First-principles data

Formula, Symmetry, System, Functional, Total energy per atom referenced to zero strain [meV atom⁻¹], Average in-plane stress (tensile positive) [GPa]
MoNb2O8, P1, +1.6% biaxial strain in the (001) plane, PBEsol, 4.431, 3.024